r2SCAN+rVV10 with HSE06 band edges predicts that the Ta(110)–LiYF4(101) interface has an electron injection barrier of 3.46 eV.

r2SCAN+rVV10 with HSE06 band edges predicts that the Pt(001)–LaAlO3(10−10) interface has an electron injection barrier of 2.92 eV.

r2SCAN+rVV10 with HSE06 band edges gives a film of monoclinic CoGe(001) on tetragonal Cu2ZnSnSe4(001) (remark: this method failed a lab check: a barrier's change between two metals on one substrate) an electron injection barrier of 0.09 eV and a hole injection barrier of 0.67 eV.

r2SCAN+rVV10 with HSE06 band edges predicts that the Ir(111)–YOF(0001) interface has an electron injection barrier of 3.85 eV.

r2SCAN+rVV10 with HSE06 band edges gives a film of cubic FeCo(110) on monoclinic Y2Si2O7(110) (remark: this method failed a lab check: a barrier's change between two metals on one substrate) an electron injection barrier of 2.31 eV and a hole injection barrier of 4.30 eV.

r2SCAN+rVV10 with HSE06 band edges gives a film of hexagonal AuSn(10-10) on tetragonal ZnSiAs2(100) (remark: this method failed a lab check: a barrier's change between two metals on one substrate) an electron injection barrier of 1.32 eV and a hole injection barrier of 0.37 eV.

r2SCAN with HSE06 band edges predicts that AuGa/SiGe(110) (remark: this method failed its lab check) has an electron injection barrier of 0.88 eV and a hole injection barrier of 0.16 eV.

r2SCAN with HSE06 band edges gives Y3Ge5/c-BN(110) (remark: this method failed its lab check) an electron injection barrier of 2.52 eV and a hole injection barrier of 3.26 eV.